Simulation summary

According to GGA-PBEsol, a titanium-on-tantalum substitution in tetragonal TaIrCoAl in P4mm, no. 99 (1 in 8) has a mean density of states in a window of roughly ±0.4 eV centred on E$_{F}$ of 0.657 states/eV per atom.
At the GGA-PBEsol level, a bismuth-on-tellurium substitution in a sheet of TeSe$_{2}$ (1 in 12) shows a total spin magnetic moment of the cell of 1 μB and a maximum atom-resolved spin moment of 0.397 μB.
According to HSE06+D3(BJ), a neutral selenium vacancy in trigonal NbSnS$_{2}$Se$_{2}$ in P$\bar{3}$m1, no. 164 (24-atom cell, from the pure elements) (remark: doubtful: it includes the strain energy of another functional's geometry) has an E$_{form}$ of 2.14 eV.
At the r2SCAN meta-GGA level, Sc2Rh3Sn2 in Cm shows an a-axis length of 7.782 angstrom, a unit-cell parameter b of 4.494 angstrom, a unit-cell edge length c of 7.728 angstrom, a calculated density of 8.294 g/cm^3, an avg. NN distance r$_{NN}$ of 2.718 angstrom and an average bond length from Rh to its 11 closest atoms of 2.860 angstrom.
According to HSE06 hybrid DFT, tetragonal Sc$_{3}$Au$_{4}$ in I4/mmm, no. 139 has a calculated band-gap energy of 0.00 eV.
At the HISS level, triclinic Pt$_{6}$Cu$_{8}$SnPb in P$\bar{1}$, no. 2 shows a calculated band-gap energy of 0.00 eV.
According to GGA-PBEsol, triclinic CaAsSe$_{3}$ in P1, no. 1 (remark: doubtful) has a total (electronic + ionic) dielectric constant of 23.9.
According to HSE06 hybrid DFT, the (11$\bar{2}$0) face of rhombohedral Ta$_{3}$Ru$_{4}$Al in R$\bar{3}$m, no. 166 (6.6 Å film) has a calculated band-gap energy of 0.00 eV.
At the r2SCAN meta-GGA level, a neutral indium vacancy in orthorhombic Sc$_{2}$InN$_{3}$ in Pmmm, no. 47 (24-atom cell, from the pure elements) shows an E$_{form}$ of 5.13 eV.
According to r2SCAN meta-GGA, the (10$\bar{1}$1) face of trigonal Ir$_{2}$Rh in P$\bar{3}$m1, no. 164 (11.0 Å film) has a mean density of states in a window of roughly ±0.2 eV centred on E$_{F}$ of 1.171 states/eV per atom.
According to PBEsol+DMFT, neutral hydrogen at an interstitial site in tetragonal Mn$_{2}$FeGa in P4/mmm, no. 123 (32-atom cell) has a long-time d-shell moment in the paramagnet (maximum over sites) of 2.096 μB and a largest unscreened (instantaneous) d-shell local moment of 2.730 μB.
At the HISS level, the (11-20) surface of IrCo2NiGa4 in R-3m (6.2 Å film) (remark: doubtful) shows an electron work function of 4.74 eV.
According to HSE06 hybrid DFT, orthorhombic CdZn$_{4}$S$_{3}$Te$_{2}$ in Imm2, no. 44 has a volume of 24.4 Å3/atom.
At the HSE06 hybrid DFT level, the (001) surface of NbRhPt3 in Cmcm (3.9 Å film) shows a calculated band-gap energy of 0.00 eV.
According to GGA-PBEsol, Fe12Co3Ni in Pm-3m has a Fe$_{3}$Co–Fe$_{3}$Ni mixing energy (Fm$\bar{3}$m endmembers as reference) of -2.436 meV/atom, a polycrystalline shear modulus in the Voigt-Reuss-Hill approximation of 103.5 GPa, a Young's modulus E in the Hill approximation of 267.4 GPa, a maximum zone-centre vibrational frequency of the computational cell of 323.2 cm^-1, a ν$_{H}$ of 0.292 and a longitudinal sound speed in the polycrystalline material of 6.426 km s⁻¹.
According to GGA-PBEsol, a phosphorus-on-silicon substitution (site 2 of 8) in monoclinic SnGe$_{2}$Si$_{4}$ in C2, no. 5 (1 in 16) has a substitution energy of 0.35 eV.
According to HSE06 hybrid DFT, a gallium-on-magnesium substitution in hexagonal MgMoN$_{2}$ in P6$_{3}$/mmc, no. 194 (1 in 8) (remark: doubtful: it includes the strain energy of another functional's geometry) has a substitution energy of 3.56 eV.
According to AM05, orthorhombic Y$_{2}$Co$_{3}$ZnGe$_{4}$ in C222, no. 21 has a mean density of states in a window of roughly ±0.4 eV centred on E$_{F}$ of 0.750 states/eV per atom, a spin polarisation near the Fermi level of -14.19 % and a maximum atom-resolved spin moment of 0.654 μB.
According to DD-PBE0, trigonal ordered CdSe$_{0.75}$Te$_{0.25}$ in P3m1, no. 156 has a calculated largest eigenvalue gap in the neighborhood of the Fermi level of 0.854 eV and a calculated ε(lowest unoccupied) − ε(highest occupied) of 0.854 eV.
According to r2SCAN meta-GGA, the (10$\bar{1}$0) face of hexagonal Ti$_{6}$BP$_{2}$ in P$\bar{6}$2m, no. 189 (11.3 Å film) has a mean density of states in a window of roughly ±0.2 eV centred on E$_{F}$ of 0.970 states/eV per atom.
According to r2SCAN meta-GGA, a neutral titanium antisite on the nickel site (site 4 of 4) in tetragonal TiNi$_{9}$Sb$_{2}$ in P4/mmm, no. 123 (48-atom cell) has a mean density of states in a window of roughly ±0.4 eV centred on E$_{F}$ of 0.680 states/eV per atom.
According to HSE06 hybrid DFT, a slab cut parallel to the (11$\bar{2}$0) plane of IrRhNi$_{2}$Al$_{4}$ (about 8 Å thick ({110} on the underlying cubic axes), with Ga for the outermost Al) has a calculated band-gap energy of 0.00 eV.
According to GFN1-xTB (tight binding), a tellurium-on-selenium substitution (site 8 of 8) in monoclinic TaW$_{2}$MoSe$_{8}$ in Cm, no. 8 (6.25% Te) (remark: doubtful: the cells may differ in a second way, such as a distortion that only some of them made, so their differences needn't come from the stated change) has a mean density of states in a window of roughly ±0.4 eV centred on E$_{F}$ of 0.276 states/eV per atom.
According to PBEsol+DMFT, a neutral silver antisite on the cobalt site in tetragonal CoAgCu$_{3}$ in I4mm, no. 107 (25-atom cell) has a long-time d-shell moment in the paramagnet (maximum over sites) of 1.297 μB and a largest unscreened (instantaneous) d-shell local moment of 1.711 μB.
At the HSE06 hybrid DFT level, orthorhombic YAgTiS$_{4}$ in Imma, no. 74 shows a calculated band-gap energy of 0.81 eV.
According to HSE06 hybrid DFT, ZnCd2Hg2Se2Te3 in Cm has an average bond length from Cd to its 4 closest atoms of 2.800 angstrom and an average bond length from Zn to its 4 closest atoms of 2.591 angstrom.
According to GGA-PBEsol, a neutral scandium vacancy (site 3 of 3) in orthorhombic ordered ScSe$_{0.8}$S$_{0.2}$ in Immm, no. 71 (30-atom cell, from the pure elements) has an E$_{form}$ of 0.94 eV.
At the HSE12s level, the (11-20) surface of ScHfP2 in R-3m (12.9 Å film) (remark: doubtful: it includes the strain energy of another functional's geometry) shows a surface energy of 1.74 J/m2.
At the HSE06 hybrid DFT level, the (11$\bar{2}$0) face of hexagonal Sc$_{4}$ZnC$_{2}$Bi in P$\bar{6}$m2, no. 187 (6.7 Å film) (remark: doubtful: it includes the strain energy of another functional's geometry) shows a surface energy of 1.22 J/m2.
According to MS1, the (010) face of monoclinic K$_{5}$H$_{3}$F$_{2}$ in C2/m, no. 12 (5.8 Å film) has an E$_{vac}$ − E$_{CBM}$ of 0.63 eV.
At the LC-ωPBE level, Mg substituting for Be in SrBeF4 in P21/c (1 in 8) shows a calculated largest eigenvalue gap in the neighborhood of the Fermi level of 15.16 eV and a calculated ε(lowest unoccupied) − ε(highest occupied) of 15.16 eV.
According to M06-2X, perovskite YGaO3 in Pnma has a calculated largest eigenvalue gap in the neighborhood of the Fermi level of 9.858 eV and a calculated ε(lowest unoccupied) − ε(highest occupied) of 9.858 eV.